Calculated properties

vacant O site with NH introduced, near the interface of amorphous HfO<sub>2</sub> on amorphous In<sub>2</sub>O<sub>3</sub>, 2.4 Å into the a-In<sub>2</sub>O<sub>3</sub> from interface 1 | r²SCAN (remark: one site in one model; the glass itself may hold the carrier; the passivant doesn't stay bonded at the defect; includes a wider rearrangement of the stack; its depth differs with its charge; the same calculation in HSE06 missed its lab check) | ε(+4/+3) − E<sub>VBM</sub>, a-In<sub>2</sub>O<sub>3</sub>: 0.67 eV | ε(+3/+2) − E<sub>VBM</sub>, a-In<sub>2</sub>O<sub>3</sub>: 0.77 eV | ε(+2/0) − E<sub>VBM</sub>, a-In<sub>2</sub>O<sub>3</sub>: 1.04 eV